compound  space group  system  method  result
TiO2(B)  C2/m  +1% uniaxial strain along [010], other dimensions held  GFN1-xTB (tight binding)  energy difference ΔE with respect to the unstrained lattice 0.771 meV atom⁻¹; σ (uniaxial, tension positive) 2.290 GPa
CsRbCd2P2  P4mm  -1.6% biaxial strain in the (001) plane  r2SCAN meta-GGA  energy difference ΔE with respect to the unstrained lattice 2.927 meV atom⁻¹; average in-plane stress (tensile positive) -1.043 GPa
Zn2STe  #160  +3% biaxial strain in the (10-10) plane, other dimensions held  Stillinger-Weber (force field)  energy difference ΔE with respect to the unstrained lattice 25.61 meV atom⁻¹; average in-plane stress (tensile positive) 5.200 GPa
half-Heusler TiPtGe  -  +3% biaxial strain in the (110) plane  PET-MAD-S 1.6 (machine-learned potential)  energy difference ΔE with respect to the unstrained lattice 24.32 meV atom⁻¹; average in-plane stress (tensile positive) 7.005 GPa
RbK2H2F  #139  +0.75% biaxial strain in the (001) plane  DFT-LDA  energy difference ΔE with respect to the unstrained lattice 0.435 meV atom⁻¹; average in-plane stress (tensile positive) 0.457 GPa
lithium niobate-type ZnGeO3  -  +1.8% shear strain between [1-100] and [11-20]  rigid-ion Morse (force field)  energy difference ΔE with respect to the unstrained lattice 1.259 meV atom⁻¹; τ 2.366 GPa
SnGe7C2  #119  -1% biaxial strain in the (100) plane  r2SCAN meta-GGA  energy difference ΔE with respect to the unstrained lattice 1.605 meV atom⁻¹; average in-plane stress (tensile positive) -1.235 GPa
Ga3Al2Bi3Sb2  C2  +1.6% biaxial strain in the (001) plane  DFT (PBEsol)  energy difference ΔE with respect to the unstrained lattice 3.730 meV atom⁻¹; average in-plane stress (tensile positive) 1.237 GPa
In5AlAs6  #156  -2.25% uniaxial strain along [1-100]  DFT (PBEsol)  energy difference ΔE with respect to the unstrained lattice 2.982 meV atom⁻¹; σ (uniaxial, tension positive) -1.604 GPa
In2GaTe2Se  #164  +3% biaxial strain in the (11-20) plane, other dimensions held  optPBE-vdW  energy difference ΔE with respect to the unstrained lattice 12.57 meV atom⁻¹; average in-plane stress (tensile positive) 2.231 GPa
Al5P4Sb  #82  -4.5% biaxial strain in the (001) plane  GFN1-xTB (tight binding)  energy difference ΔE with respect to the unstrained lattice 30.34 meV atom⁻¹; average in-plane stress (tensile positive) -5.280 GPa
In2GaP3  P3m1  -0.75% biaxial strain in the (0001) plane  DFT (PBEsol)  energy difference ΔE with respect to the unstrained lattice 1.298 meV atom⁻¹; average in-plane stress (tensile positive) -1.130 GPa